Simulation summary

Crystal; Space group; Case; Functional; Remark; Surface energy [J/m2]
Os4ZnAl6Si; P21; (001) surface; r²SCAN; -; 2.1
Ag₂₃PbHgO₄(PO₄)₇; P1, triclinic; (001) surface plane; r²SCAN; may be polar; 0.5
CaHf2ZrN4; R-3m; (01-18) surface; r²SCAN; -; 1.7
Ti₃Os₅Ge₂; R3̄m, rhombohedral; (0001) surface plane; r2SCAN+rVV10; may be polar; 3.2
LiMg₂AlO₄; Cmmm, orthorhombic; (100) surface plane; r²SCAN; -; 1.1
K3Co5O10; C2221; (001) surface; r2SCAN+U+rVV10; may be polar; 1.6
Ca2AgO2Cl; R-3m; (10-17) surface; r²SCAN; -; 0.7
hexagonal YGaO₃; P6₃cm, hexagonal; (101̄0) surface plane; r²SCAN; -; 1.1